PBE0-D3(BJ) on r2SCAN+rVV10 geometries gives the reaction Ge-Se + H2 → Ge-H + H-Se of one molecule with one Ge-Se bond in amorphous GeSe network (at one 2.53 Å bond picked for a low transition state, with the attacked Ge bonded to 2 Se and 1 Ge, and the leaving Se to 2 Ge at an angle of 99° to the bond) (remark: a learned potential made the glass) a calculated zone-center band gap of the bare supercell before adding the molecule of 1.99 eV, a calculated Eg(Γ) of the cell in the reactant complex of 2.01 eV and a calculated Eg (supercell, Γ, product state) of 2.06 eV.

PBE0-D3(BJ) on r2SCAN+rVV10 geometries predicts that the reaction Si-O + NH3 → Si-NH2 + H-O of one molecule with one Si-O bond in amorphous La2Si2O7 network (at one 1.63 Å bond picked for a low transition state, with the attacked Si bonded to 4 O, and the leaving O to 1 Si and 2 La at angles of 100° and 130° to the bond) (remark: a learned potential made the glass; the highest of 3 saddles) has a calculated HOMO–LUMO gap of the transition-state cell at Γ of 6.36 eV.

r2SCAN+rVV10 gives the reaction W-O + NH3 → W-NH2 + H-O of one molecule with one W-O bond in amorphous WO3 network (at one 1.93 Å bond picked as typical, with the attacked W bonded to 6 O, and the leaving O to 2 W at an angle of 109° to the bond) (remark: a learned potential made the glass; its cells are open ones, with large voids; the attacked bond doesn't fully break) a calculated HOMO–LUMO gap of the transition-state cell at Γ of 2.31 eV and a calculated Eg (supercell, Γ, product state) of 2.30 eV.

PBE0-D3(BJ) on r2SCAN+rVV10 geometries gives the reaction Si-C + HCl → Si-Cl + H-C of one molecule with one Si-C bond in a-SiC:H with 42 at.% H (modeled as Si40C44H60) (at one 1.88 Å bond picked for a low transition state, with the attacked Si bonded to 3 C and 1 Si, and the leaving C to 2 H and 2 Si at angles of 111°, 111° and 112° to the bond) (remark: the glass is a bond-switching model) a calculated zone-center band gap of the bare supercell before adding the molecule of 4.32 eV, a calculated Eg(Γ) of the cell in the reactant complex of 4.34 eV, a calculated HOMO–LUMO gap of the transition-state cell at Γ of 4.17 eV and a calculated Eg (supercell, Γ, product state) of 4.31 eV.